{"formula": "Al3U", "sg": "Pm-3m, no. 221", "case": "substitutional In on the Al site, 1 of 24 replaced", "xc": "DFT (LDA)", "remark": "not the ground state", "ΔE_sub [eV]": 0.34}
{"formula": "1T-HfTe2", "sg": "P-3m1, no. 164", "case": "substitutional Ga on the Hf site, 1 of 9 replaced", "xc": "optPBE-vdW", "ΔE_sub [eV]": 2.61}
{"formula": "In8PAs7", "sg": "Pmm2, no. 25", "case": "substitutional Se on the As site (site 5 of 5), 1 of 14 replaced", "xc": "DFT (LDA)", "remark": "doubtful: it includes the strain energy of another functional's geometry", "ΔE_sub [eV]": -0.08}
{"formula": "CdO", "sg": "R3m, no. 160", "case": "substitutional F on the O site (site 1 of 3), 1 of 12 replaced", "xc": "DFT-r2SCAN", "ΔE_sub [eV]": -1.26}
{"formula": "ScFrSe2", "sg": "P63/mmc, no. 194", "case": "substitutional Rb on the Fr site, 1 of 8 replaced", "xc": "BEEF-vdW", "remark": "doubtful: it includes the strain energy of another functional's geometry", "ΔE_sub [eV]": -0.22}
{"formula": "ZnBe3Se4", "sg": "P-43m, no. 215", "case": "substitutional Bi on the Se site, 1 of 32 replaced", "xc": "DFT-r2SCAN", "ΔE_sub [eV]": 3.85}
{"formula": "A15 IrTi3", "sg": "Pm-3n, no. 223", "case": "substitutional Mg on the Ir site, 1 of 8 replaced", "xc": "r²SCAN+SOC", "ΔE_sub [eV]": 3.38}
{"formula": "hexagonal WC", "sg": "P-6m2, no. 187", "case": "substitutional Sc on the W site, 1 of 18 replaced", "xc": "DFT-PBEsol", "ΔE_sub [eV]": 1.82}
{"formula": "ZnCd5Se3Te3", "sg": "P3m1, no. 156", "case": "substitutional P on the Te site (site 2 of 3), 1 of 9 replaced", "xc": "DFT-r2SCAN", "ΔE_sub [eV]": 1.65}
{"formula": "LiNbO3-type SnZnO3", "sg": "R3c, no. 161", "case": "substitutional P on the Sn site, 1 of 8 replaced", "xc": "DFT-r2SCAN", "ΔE_sub [eV]": 2.08}
{"formula": "HgTeO3", "sg": "P-1, no. 2", "case": "substitutional Cd on the Hg site (5-fold site), 1 of 8 replaced", "xc": "DFT-HSE06", "ΔE_sub [eV]": -1.91}
{"formula": "Al4InIr5", "sg": "P4/mmm, no. 123", "case": "substitutional Tl on the In site, 1 of 4 replaced", "xc": "PET-MAD-S 1.6 (machine-learned potential)", "ΔE_sub [eV]": 1.59}